First-principles data

| compound | system | method | remark | result |
|---|---|---|---|---|
| clean GaAs(111)A-(2×2) surface | neutral Be atom on Ga's site, periodic surface cell, 1.66 nm² | RPBE//r²SCAN+rVV10 | r2SCAN+rVV10 missed its lab check; a carrier lies partly on the slab's underside | segregation energy from the fifth atomic layer to the top atomic layer (negative if favourable) 0.26 eV; segregation energy from the fifth atomic layer to the third atomic layer (negative if favourable) -0.01 eV |
| (110) diamond surface with H coverage | neutral N atom on C's site, periodic surface cell, 1.07 nm² | r²SCAN+rVV10 | this method missed its lab check; a carrier lies partly on the slab's underside; its electronic state is in doubt; the deep dopant isn't neutral, so it depends on that reference | segregation energy from the fifth atomic layer to the top atomic layer (negative if favourable) -0.43 eV; segregation energy from the fifth atomic layer to the second atomic layer (negative if favourable) -0.11 eV; segregation energy from the fifth atomic layer to the third atomic layer (negative if favourable) -0.05 eV; segregation energy from the fifth atomic layer to the fourth atomic layer (negative if favourable) -0.01 eV; segregation energy from the fifth atomic layer to the top atomic layer, with that site's H gone to the gas as ½ H2 (negative if favourable) -2.37 eV |